Calculated properties

α-cristobalite SiO2(101) with 4.9 single silanols per nm², reaction O-SiH3* + N2H4 → O-SiH2(NHNH2)* + H2 (co-reactant's ligand exchange; following O-H* + SiH3(NiPr2) → O-SiH3* + HNiPr2; the grafted Si is bonded to one O of the surface), 1.63 nm² cell / r²SCAN+rVV10 (remark: not checked against measurements) / binding energy before reaction (negative if bound): -0.97 eV / reaction energy with both reactants and products at infinite separation: -0.92 eV / best-site reaction energy including product desorption, from separated reactants to separated products (best of the sites found): -1.08 eV / energy of the adsorbed products relative to the separated reactants, before desorption: -0.98 eV / desorption energy of the gas-phase product: 0.06 eV
otherwise H-passivated Si(001)-2×1 surface with rebonded SB steps, reaction SiH3Cl(g) → SiH3* + Cl* (dissociative adsorption) at the two atoms of the upper terrace's last dimer (bare Si and bare Si), 4.73 nm² slab cell / HSE06-D3(BJ)//r²SCAN+rVV10 with a CCSD(T) cluster correction (remark: not checked against measurements) / binding energy before reaction (negative if bound): -0.26 eV / reaction energy with the separated reactants as the zero of energy, to the product: -2.25 eV